## BaPtAl2 [#166]
r²SCAN results
hyperbolic spectral bandwidth Δ(ħω): 0.30 eV
mean imaginary dielectric constant ε₂ due to interband transitions at wavelengths of 800 to 2500 nm: 20

## Au2Zn2Al [#59]
r²SCAN results
elastic stiffness C11: 152 GPa
elastic stiffness C12: 80.6 GPa
elastic stiffness C13: 94.8 GPa
elastic stiffness C22: 147 GPa
elastic stiffness C23: 97.2 GPa
elastic stiffness C33: 118 GPa

## Sc4Ag2GaAl [#166]
r²SCAN results
average Bader charge of Sc: 1.48 e
average Bader charge of Ag: -1.46 e
average Bader charge of Ga: -1.77 e
average Bader charge of Al: -1.22 e

## K4Ce3AcSe8 [#166]
r2SCAN+rVV10 results
EFG tensor eigenvalue Vzz for Ac: 11.4 ×10²¹ V/m²
EFG asymmetry parameter η at the Ac site: 0.00

## NaLi2PuBr6 [R3]
HSE06 results
calculated Eg^dir: 3.49 eV

## CoSn3 [#142]
r²SCAN results
average Bader charge of Co: -0.37 e
average Bader charge of Sn: 0.12 e

## KGdZnSe3 [Cmcm]
r2SCAN+rVV10 results
largest spin magnetic moment in an atom-centered sphere: 6.98 μB
total energy of the lowest non-AM ordering minus that of the lowest AM ordering: -1.2 meV per magnetic atom

## Mn2Co3Zn [#65]
r²SCAN results
product of resistivity and electron mean free path along the least favourable axis: 13.9 ×10⁻¹⁶ Ω m²
degree of transport spin polarisation: 59 %

## La3Co3Sn [P63/m], 119Sn Mössbauer spectrum
r²SCAN results
isomer shift (IS) at the Sn site relative to CaSnO3 or SnO2: 2.05 mm/s
Mössbauer quadrupole splitting of tin: -1.57 mm/s
EFG tensor eigenvalue Vzz for Sn: 18.9 ×10²¹ V/m²
EFG asymmetry parameter η at the Sn site: 0.04

## SrPdAu4In [I-4m2]
r²SCAN results
number of electrons in occupied 4d states per Pd atom: 9.4
mean energy of the filled palladium 4d states measured from the Fermi level: -2.57 eV
number of electrons in occupied 5d states per Au atom: 9.8
mean energy of the filled gold 5d states measured from the Fermi level: -4.56 eV
number of electrons in occupied 5s states per In atom: 1.3
mean energy of the filled indium 5s states measured from the Fermi level: -6.05 eV

## CeNiP [#194]
r²SCAN results
net magnetization: 0.34 μB/atom

## SrIn5Ga [#123]
r²SCAN results
average Bader volume per Sr atom: 19.4 Å³
average Bader volume per In atom: 29.7 Å³
average Bader volume per Ga atom: 21.4 Å³

## VCr4Mn5 [#123]
r²SCAN results
distance between the nearest vanadium and manganese atoms: 2.61 Å
distance between the nearest chromium and manganese atoms: 2.62 Å

## Rb3HgGe2Br9 [P-3m1]
r2SCAN+rVV10 results
number of electrons in occupied 4p states per Rb atom: 6.0
barycentre of the filled part of the Rb 4p band referenced to the valence band edge Ev: -10.83 eV
number of electrons in occupied 5d states per Hg atom: 10
barycentre of the filled part of the Hg 5d band referenced to the valence band edge Ev: -6.80 eV
number of electrons in occupied 4s states per Ge atom: 1.9
barycentre of the filled part of the Ge 4s band referenced to the valence band edge Ev: -6.76 eV

## CrTaSe5 [#11]
r2SCAN+rVV10 results
distance between nearest selenium atoms: 2.40 Å
distance between the nearest chromium and selenium atoms: 2.47 Å
distance between the nearest tantalum and selenium atoms: 2.63 Å

## Cs2AgZn2F7 [#139]
r2SCAN shifted to the HSE06 gap results
long-wavelength limit of the optical refractive index n∞: 1.58
electronic part of the relative permittivity (εel): 2.49
refractive index at a wavelength of 589 nm: 1.59
long-wavelength Δn: 0.001
birefringence (λ = 589 nm): 0.001
reciprocal dispersive power: 72